Computed values

formula, symmetry, case, functional, remark, result
Cs5AuO2S, P4/mmm, -, DD-r²SCANH, -, calculated direct band gap 3.589 eV
Al2Mn2SiGe, Imma, -, r2SCAN, -, mass per unit volume 5.090 g/cc; mean nearest-neighbour (NN) spacing 2.478 angstrom; a-axis length 5.401 angstrom; b 5.402 angstrom; c lattice constant 11.83 angstrom; mean bond length at the Ge site for 9-fold coordination 2.605 angstrom
Li2SrSiO4, I-42m, -, GW (G₀W₀@r²SCAN), -, calculated direct band gap 8.282 eV
B2NP, P-4m2, +1.6% isotropic strain within the (001) plane, rev-vdW-DF2, -, hole conductivity effective mass (directional harmonic mean) 0.301 m0
KBaYWO6, F-43m, -, r2SCAN, -, formation energy -3.03 eV atom⁻¹
CdCN2, R-3m, -1% isotropic strain within the (0001) plane, r²SCAN+D3(BJ)-ATM, -, static relative permittivity 10.5
Co4NiAu, P4/mmm, -, PBEsol, without LO-TO splitting, ω_max(Γ) 274 cm^-1
MnAgCuSiTe4, I-4, -, PBEsol, -, volume per atom 27.7 Å3/atom
Cr3Rb3Te5S, Cm, -, PBEsol, -, G_Hill 21.10 GPa; Young's modulus (Voigt–Reuss–Hill average) 53.48 GPa; highest Gamma-point phonon wavenumber of the calculated cell 251.5 cm^-1; largest local spin magnetic moment μ_spin 2.983 μB; formation energy referenced to the R3m phases of RbCrS2 and RbCrTe2 28.24 meV per atom; ν (Hill average) 0.267
ScCo2Pb, Fm-3m, -, v2-sregTM, -, electronic density of states near the Fermi level (within about 0.2 eV) 0.407 states/eV per atom; average v_F 4.425 10⁵ m/s; spin polarization around the Fermi energy 45.74 %; largest local spin magnetic moment μ_spin 0.786 μB
ordered HgS0.5Te0.5, P-4m2, +1% isotropic strain within the (001) plane, r2SCAN, -, volume per atom 30.7 Å3/atom
PbHfGe2O8, Cmmm, at the lattice parameters of HfSnGe2O8, HSE06+BSE, -, index of refraction at 589 nm (excitons included) 2.192